DFT results

Calculations on the reaction GaCl(g) + H* → GaHCl* (insertion in a surface bond) at a surface N atom on AlN (0001̄) surface, H-covered (θ(H) = 3/4 of atop sites, 1.00 nm² surface cell) with HSE06-D3(BJ)//r2SCAN+rVV10 (remark: not checked against measurements) yield an activation barrier (from the adsorbed state) of 1.86 eV, a transition-state energy (relative to the separated reactants) of 0.26 eV and a reverse barrier of 1.31 eV.

Calculations on the reaction O-In(NMe2)2* + H2O → O-In(NMe2)(OH)* + HNMe2 (co-reactant's ligand exchange; following O-H* + In(NMe2)3 → O-In(NMe2)2* + HNMe2; the grafted In is bonded to one O and one OH of the surface) on wurtzite-phase ZnO(0001) ALD starting surface with 5.6 bridging hydroxyls (OH) per nm² (surface supercell of 1.08 nm²) with HSE06-D3(BJ)//r2SCAN+rVV10 (remark: r2SCAN+rVV10 missed its lab check on barriers; a barrierless path may exist; the polar slab has an unscreened field; the reference surface relaxed to a lower form) yield an activation barrier (largest rise from a minimum to a saddle) of 0.18 eV, a transition-state energy (relative to the separated reactants) of -0.98 eV, a reverse barrier (from an intermediate) of 0.25 eV and an overall barrier (largest rise from any state to a later one, desorption included) of 1.51 eV.